[r²SCAN+rVV10] Ge-doped tetragonal Hf0.5Zr0.5O2 (P42/nmc) with 6.25% of the cation sites substituted, ε_xx = ε_yy = -1% referred to the polar phase's (111) plane, this phase's own lowest-energy orientation, one SQS realization, Hf15Zr15Ge2O64 (remark: the tetragonal cell is distorted, and is tetragonal only on average): Ge effective coordination number = 4.0, average bond distance of Ge to its bonded neighbors = 1.785 Å, Hf effective coordination number = 6.3, average bond distance of Hf to its bonded neighbors = 2.116 Å, Zr effective coordination number = 6.6, average bond distance of Zr to its bonded neighbors = 2.148 Å
[r²SCAN+rVV10] Ge-doped tetragonal ZrO2 (P42/nmc) with 6.25% of the cation sites substituted, ε_xx = ε_yy = +1% referred to the polar phase's (111) plane, this phase's own lowest-energy orientation, one SQS realization, Zr30Ge2O64: Ge effective coordination number = 4.0, average bond distance of Ge to its bonded neighbors = 1.799 Å, Zr effective coordination number = 6.4, average bond distance of Zr to its bonded neighbors = 2.142 Å, O effective coordination number = 3.0, average bond distance of O to its bonded neighbors = 2.101 Å
[r²SCAN+rVV10] Ge-doped monoclinic Hf0.5Zr0.5O2 (P21/c) with 18.8% of cation sites substituted, fully relaxed, single Hf13Zr13Ge6O64 SQS (remark: the monoclinic phase is strongly distorted): Ge effective coordination number = 4.9, average bond distance of Ge to its bonded neighbors = 1.867 Å, Hf effective coordination number = 6.3, average bond distance of Hf to its bonded neighbors = 2.107 Å, Zr effective coordination number = 6.2, average bond distance of Zr to its bonded neighbors = 2.118 Å
[r²SCAN+rVV10] m-phase ZrO2 (P21/c), Ge dopant at 6.25% of cation sites, non-charge-compensated O vacancies at 1.56% of O sites, fully relaxed, single Zr30Ge2O63 SQS: Ge effective coordination number = 4.3, average bond distance of Ge to its bonded neighbors = 1.942 Å, Zr effective coordination number = 6.6, average bond distance of Zr to its bonded neighbors = 2.134 Å, O effective coordination number = 3.3, average bond distance of O to its bonded neighbors = 2.123 Å
[r²SCAN+rVV10] antipolar orthorhombic (Pbca) HfO2 with Ge on 25% of the cation sites, stress-free, one quasi-random Hf24Ge8O64 cell: Ge effective coordination number = 5.0, average bond distance of Ge to its bonded neighbors = 1.875 Å, Hf effective coordination number = 6.6, average bond distance of Hf to its bonded neighbors = 2.125 Å, O effective coordination number = 2.9, average bond distance of O to its bonded neighbors = 2.039 Å